Computed values

When Hf-site Zr in HfNb<sub>4</sub>C<sub>3</sub> (P6<sub>3</sub>/mmc) (16.7% Zr-doped) is calculated with r2SCAN+D3(BJ)-ATM, the D(E) averaged from about 0.4 eV below to about 0.4 eV above E<sub>F</sub> is 0.526 states/eV per atom.

When the VCrFeSi (110) surface (F-43m) (6.0-Å-thick slab) is calculated with rMS-RPBEl (remark: doubtful: it includes the strain energy of another functional's geometry), the surface formation energy is 2.5 J/m^2.